First-principles data

Q: What does DFT-PBEsol give for sulfur on the oxygen site (next to 1 Te) in Bi6TeO12 (R-3) (substituted fraction x = 1/24)?
A: The ΔE_sub is 2.5 eV.

Task: estimate the DFT (LDA) result for antimony on the tin site (site 3 of 3) in Sn3Ge5 (Cm) (substituted fraction x = 1/12) (remark: doubtful).
Answer: ΔE_sub 0.5 eV

Q: What does DFT-HSE06 give for cadmium on the copper site in La4CuZn (P4/mmm) (substituted fraction x = 1/4)?
A: The ΔE_sub is -0.3 eV.

Q: What does DFT-PBEsol give for molybdenum on the niobium site (site 2 of 2) in Ti5Nb3CN7 (Cm) (substituted fraction x = 1/6)?
A: The ΔE_sub is 1.5 eV.

Q: What does DFT-r2SCAN give for silicon on the carbon site in YMn2Al2C (P4/mmm) (substituted fraction x = 1/4)?
A: The ΔE_sub is -0.2 eV.

Task: estimate the DFT-r2SCAN result for germanium on the gallium site (site 1 of 3) in Ca3Ga5 (P21/m) (substituted fraction x = 1/20).
Answer: ΔE_sub -0.3 eV

Task: estimate the DFT-r2SCAN result for V substituting for Ti in Ti3N (R-3c) (1 in 24).
Answer: ΔE_sub 0.5 eV

Q: What does DFT-r2SCAN give for Nb substituting for Zr in Sc3Zr (P-6m2) (1 in 9)?
A: The ΔE_sub is 0.5 eV.

Task: estimate the DFT-HSE06 result for copper on the niobium site in Ba3SrNb2O9 (P-3m1) (substituted fraction x = 1/4) (remark: doubtful: it includes the strain energy of another functional's geometry).
Answer: ΔE_sub 12.8 eV

Q: What does DFT-HSE06 give for copper on the iron site in FeIn2O4 (I41/amd) (substituted fraction x = 1/4) (remark: doubtful: it includes the strain energy of another functional's geometry)?
A: The ΔE_sub is 2.0 eV.

Task: estimate the rMS-RPBEl result for bismuth on the tellurium site (next to 1 V and 2 Zr) in Zr3VTe8 (R-3m) (substituted fraction x = 1/16) (remark: doubtful: it includes the strain energy of another functional's geometry).
Answer: ΔE_sub 1.4 eV

Q: What does DFT-HSE06 give for cadmium on the indium site (site 4 of 6) in In2PSb (Pm) (substituted fraction x = 1/12) (remark: doubtful)?
A: The ΔE_sub is 0.7 eV.

Q: What does DFT-r2SCAN give for zirconium on the tantalum site in TaCoNiAl (F-43m) (substituted fraction x = 1/8) (remark: doubtful: it includes the strain energy of another functional's geometry)?
A: The ΔE_sub is -1.9 eV.

Q: What does rev-vdW-DF2 give for platinum on the niobium site in A15 Nb3Si (Pm-3n) (substituted fraction x = 1/24) (remark: doubtful: it includes the strain energy of another functional's geometry)?
A: The ΔE_sub is -1.2 eV.

Task: estimate the DFT-PBEsol result for Si substituting for Ge (next to 6 Os and 3 Sc) in ScOsGe (P-62m) (1 in 9).
Answer: ΔE_sub -1.3 eV

Q: What does MACE-MPA-0 (machine-learned potential) give for phosphorus on the nitrogen site in Ti4C3N (Pm-3m) (substituted fraction x = 1/4)?
A: The ΔE_sub is 2.5 eV.